DFT results

Compound & Symmetry & System & Functional & Remark & Result \\
\hline
K2AcLaS4 & P2/m & Zr substituting for La (Zr_La), 1 in 4 & DFT-PBEsol & doubtful: the moment doesn't fit the electron count, so bands are partly filled on this k-mesh & total spin moment per cell 0.500 μB; maximum atom-resolved spin moment 0.164 μB \\
Mg2Fe3P & R-3m & neutral Mg antisite on the Fe site (Mg_Fe), 24-atom cell, from the pure elements & MACE-MPA-0 (machine-learned potential) & not the ground state & formation energy E_f 0.9 eV \\
Ti2TaNb8 & C2/m & (100) surface, 11.6 Å film & r2SCAN+D3(BJ)-ATM & - & electronic density of states near the Fermi level (within about 0.2 eV) 1.353 states/eV per atom \\
lacunar spinel V4GeSe8 (0 0 1) surface & - & 15.1 Å film & DFT-PBEsol & - & E_vac − E_F 4.8 eV \\
Na3Li2RuO4 & C2 & - & DFT-HSE06 & doubtful: the cell and its end members may not have kept one structure & energy relative to the composition-weighted average of Li5RuO4 and Na5RuO4 in their C2/m forms 64.05 meV/atom \\
La2Ni2Ga (0 1 0) surface & C2/c & 11.0 Å film & DFT-r2SCAN & - & E_vac − E_F 3.0 eV \\
Li3ClI2 & Imm2 & neutral interstitial Ar (Ar_i), 30-atom cell & DFT-PBEsol & - & calculated widest band gap in the vicinity of the Fermi level 4.167 eV; calculated HOMO-LUMO gap 4.167 eV \\
cubic perovskite LiEuH3 & - & - & DFT-r2SCAN & - & electronic density of states near the Fermi level (within about 0.4 eV) 0.840 states/eV per atom; spin polarization near the Fermi level 99.97 %; maximum atom-resolved spin moment 6.837 μB \\
Sc5S2 & C2/c & (110) surface, 11.0 Å film & DFT-PBEsol & - & electronic density of states near the Fermi level (within about 0.2 eV) 1.152 states/eV per atom \\
Ta4AlC3 & P63/mmc & - & MGGAC & - & electronic density of states near the Fermi level (within about 0.4 eV) 0.307 states/eV per atom \\
ordered Ga0.25Al0.75Sb & Cc & Mg substituting for Al (Mg_Al) (site 1 of 3), 1 in 12 & DFT-r2SCAN & - & unit-cell edge length a 8.734 Å; lattice constant b 17.52 Å; unit cell dimension c 7.564 Å; ⟨d_NN⟩ (dopant site, 4-fold coordination) 2.765 Å; relative change in mean atomic volume 0.790 % \\
MgZn5O6 (1 0 0) surface & C2/m & 12.8 Å film & DFT-HSE06 & - & calculated electronic band gap 2.7 eV \\
Ta9ZnPd26 & I4/mmm & - & rev-vdW-DF2 & - & electronic density of states near the Fermi level (within about 0.4 eV) 0.412 states/eV per atom \\
CaSn2Te3 & P-3m1 & (10-10) surface, 7.7 Å film & TASK & - & electron affinity (EA) 3.7 eV \\
Sr3SiO5 & P4/ncc & - & AM05 & - & calculated widest band gap in the vicinity of the Fermi level 3.978 eV; calculated HOMO-LUMO gap 3.978 eV \\
CaCuBi & P4/nmm & Sn substituting for Bi (Sn_Bi), 1 in 8 & DFT-r2SCAN & - & unit-cell edge length a 4.548 Å; unit cell dimension c 7.040 Å; ⟨d_NN⟩ (dopant site, 4-fold coordination) 2.641 Å; relative change in mean atomic volume -0.417 % \\
Ti4CoAl3 & Cm & - & DFT-PBEsol & - & electronic density of states near the Fermi level (within about 0.4 eV) 0.955 states/eV per atom \\
MnRuIrGe (1 1 0) surface & F-43m & 4.2 Å film & PBEsol+SOC & - & E_vac − E_F 4.7 eV \\
InGa2Al3P6 & P3m1 & neutral In vacancy (V_In), 48-atom cell, from the pure elements & r2SCAN+rVV10 & doubtful & formation energy E_f 3.8 eV \\
CdCl2-type NiO2 & - & sheet, 2 layers & HSE06+D3 & - & electron band mass 0.79 mₑ \\
Ti2Mo3S10 & Cm & sheet, 1 layer & r2SCAN+D3(BJ) & - & formation enthalpy -1.1 eV/atom \\
TiNi2 (10-10) surface & P63/mmc & 8.1 Å film & HSE03 & - & E_vac − E_F 4.0 eV \\
ordered Zr0.625Ti0.375N & P2/m & - & DFT-HSE06 & - & electronic density of states near the Fermi level (within about 0.4 eV) 0.310 states/eV per atom \\
Ba5Bi2P & P-1 & neutral Bi vacancy (V_Bi), 32-atom cell, from the pure elements & DFT-r2SCAN & - & formation energy E_f 3.5 eV \\